Calculated properties

crystal	system	functional	remark	Hf 4f7/2 chemical shift referenced to the substrate's own Hf 4f7/2 line [eV]
hydroxylated monoclinic HfO2(-111), with 2.3 terminal OH, 2.3 bridging OH and 2.3 H2O per nm²	surface Hf atom (bonded to 6 O, and to F of the adsorbate; 2.7 Å below the adsorbate-free surface's top heavy atom; one of 2 alike) beside reacted hexafluorobutadiene (split into F (on Hf) and C4F5 (on O)), coverage 0.76 per nm²	PBEsol ΔSCF on r2SCAN+rVV10 geometries	its lab check passed, but had no case like this; other products may be lower; less sure for a transition metal in a compound	0.10